Computed values

the reaction MoF5(g) + 13 SiHCl3(g) → MoSi2(s) + 27/4 SiCl4(g) + 4 SiCl3F(g) + 1/4 SiF4(g) + 13/2 H2(g) by ωB97M-V with measured sublimation enthalpies and rev-vdW-DF2's formation energy of the solid (remark: this method missed its lab check) => reaction enthalpy ΔH at T = 298 K -8.53 eV
reaction Co(tmeda)Cl2(g) + CH3CH(CH3)OH(g) → Co(s) + tmeda(g) + CH3C(CH3)O(g) + 2 HCl(g), tmeda: tetramethylethylenediamine by ωB97M(2) with measured sublimation enthalpies (remark: the same calculation in ωB97M-V missed its lab check) => reaction enthalpy ΔH at T = 298 K 2.16 eV
the reaction 2 NiCp(NO)(g) + 5/2 [AlH(CH3)2]2(g) → Ni2Al3(s) + 2 AlCp(g) + 2 CO(g) + 3/2 H2(g) + N2(g) + 8 CH4(g) by CCSD(T) with measured sublimation enthalpies and rev-vdW-DF2's formation energy of the solid => reaction enthalpy ΔH at T = 298 K -6.91 eV
reaction Ni(Me-amd)2(g) + Al(C2H5)3(g) → Ni(s) + Al(Me-amd)(C2H5)2(g) + CH3NC(CH3)NCH2(g) + C2H6(g), Me-amd: N,N'-dimethylacetamidinate by ωB97M(2) with measured sublimation enthalpies (remark: the same calculation in ωB97M-V missed its lab check) => reaction enthalpy ΔH at T = 298 K -1.27 eV